DFT results

Compound  System  Functional  Remark  Result
gaseous SnH2Me2⁻  doublet, anion of: dihydridodimethyltin  ωB97X-D3(BJ)  the ion is at best metastable  shortest Sn-H distance (center to ligand) 1.766 Å; longest Sn-H distance (center to ligand) 1.886 Å; shortest Sn-C distance (center to ligand) 2.200 Å; longest Sn-C distance (center to ligand) 2.306 Å; C-Sn-C angle 93 degrees; smallest C-Sn-H angle 94 degrees
gaseous SnH3(SH)⁻  doublet, anion of: trihydrido(sulfanyl)tin  ωB97X-D3(BJ)  -  shortest Sn-H distance (center to ligand) 1.748 Å; longest Sn-H distance (center to ligand) 1.826 Å; Sn-S distance 2.717 Å; smallest H-Sn-H angle 97 degrees; largest H-Sn-H angle 101 degrees; smallest H-Sn-S angle 91 degrees